compound, space group, system, theory, remark, result
(10-10)-oriented hcp Pb surface, -, film thickness 12.0 Å, GGA-PBEsol, -, electronic density of states near the Fermi level (within about 0.2 eV) 0.577 states/eV per atom
NbMn, -, "(010)-oriented slab, ≈11-Å-thick layer, film plane {110} in the underlying cubic frame, outermost Mn exchanged for Fe", DFT-LDA, -, electronic density of states near the Fermi level (within about 0.2 eV) 1.101 states/eV per atom; spin polarization near EF 16.63 %; max. atomic spin moment ms 1.415 μB
3R-TaS2, -, -, DFT-LDA, -, electronic density of states near the Fermi level (within about 0.2 eV) 0.743 states/eV per atom; average electron speed at the Fermi level 2.780 10⁵ m/s
(110)-oriented KHg2 surface, Imma, film thickness 4.3 Å, r²SCAN, -, electronic density of states near the Fermi level (within about 0.2 eV) 0.609 states/eV per atom
TaWMo, I4mm, -, r2SCAN+rVV10, -, electronic density of states near the Fermi level (within about 0.2 eV) 0.376 states/eV per atom; average electron speed at the Fermi level 8.118 10⁵ m/s
(010)-oriented ordered Hf0.5Ti0.5Si surface, Pmn2_1, film thickness 19.9 Å, GGA-PBE, -, electronic density of states near the Fermi level (within about 0.2 eV) 0.441 states/eV per atom
HfZrC2, P4/nmm, -, GGA-PBE, -, electronic density of states near the Fermi level (within about 0.2 eV) 0.143 states/eV per atom
Pt2Ni3, C2/m, "(001) surface, 8.4 Å film", GGA-PBE, -, electronic density of states near the Fermi level (within about 0.2 eV) 1.624 states/eV per atom; spin polarization near EF -67.31 %; max. atomic spin moment ms 0.846 μB
(010)-oriented RuNiGe2 surface, Pmc2_1, film thickness 18.5 Å, r²SCAN, doubtful, electronic density of states near the Fermi level (within about 0.2 eV) 0.343 states/eV per atom
(001)-oriented η-AuSn4 surface, Ccce, film thickness 12.9 Å, r²SCAN, -, electronic density of states near the Fermi level (within about 0.2 eV) 0.435 states/eV per atom
PtPdSi2, Pmc21, "(010) surface, 18.0 Å film", r2SCAN+SOC, -, electronic density of states near the Fermi level (within about 0.2 eV) 0.388 states/eV per atom
Ga2SbBi, R3m, -, GGA-PBE, doubtful, electronic density of states near the Fermi level (within about 0.2 eV) 0.066 states/eV per atom
BaAlSi, P-6m2, "(11-20) surface, 10.7 Å film", GGA-PBEsol, -, electronic density of states near the Fermi level (within about 0.2 eV) 0.634 states/eV per atom
PdNi5, -, "(100) film, about 8 Å thick ({110} on the underlying cubic axes), with Pt for the outermost Ni", r²SCAN, -, electronic density of states near the Fermi level (within about 0.2 eV) 1.087 states/eV per atom; spin polarization near EF -58.98 %; max. atomic spin moment ms 0.945 μB
PdNi, -, "(100)-oriented slab, ≈13-Å-thick layer, film plane {111} in the underlying cubic frame, outermost Pd exchanged for Pt", vdW-DF-C09, -, electronic density of states near the Fermi level (within about 0.2 eV) 1.712 states/eV per atom; spin polarization near EF -75.12 %; max. atomic spin moment ms 0.875 μB
(11-20)-oriented L11 NiCu surface, -, film thickness 6.2 Å, GGA-PBEsol, -, electronic density of states near the Fermi level (within about 0.2 eV) 1.241 states/eV per atom
fully lithiated graphite (LiC6), -, "(10-10) facet, film thickness 7.5 Å", r²SCAN, -, electronic density of states near the Fermi level (within about 0.2 eV) 0.287 states/eV per atom
(100)-oriented δ-Ni2Si surface, -, film thickness 10.0 Å, GGA-PBE, -, electronic density of states near the Fermi level (within about 0.2 eV) 0.503 states/eV per atom
LaCoSi, -, "(100)-oriented slab, ~8 Å thick, indexed on the ordered crystal's axes", GGA-PBEsol, -, electronic density of states near the Fermi level (within about 0.2 eV) 0.570 states/eV per atom
(111)-oriented Mn surface, Fm-3m, film thickness 6.1 Å, RPBE, doubtful, electronic density of states near the Fermi level (within about 0.2 eV) 1.666 states/eV per atom
(110)-oriented TiNbRu2 surface, P4/mmm, film thickness 4.3 Å, r²SCAN, doubtful, electronic density of states near the Fermi level (within about 0.2 eV) 0.744 states/eV per atom
(100)-oriented Au3In surface, I4/mmm, film thickness 4.1 Å, GGA-PBE, doubtful, electronic density of states near the Fermi level (within about 0.2 eV) 0.292 states/eV per atom
rock-salt TiN, Fm-3m, "(110) surface, 9.0 Å film", DFT-LDA, -, electronic density of states near the Fermi level (within about 0.2 eV) 0.407 states/eV per atom
(0001)-oriented D019 NbCo3 surface, -, film thickness 6.2 Å, GGA-PBEsol, -, electronic density of states near the Fermi level (within about 0.2 eV) 1.892 states/eV per atom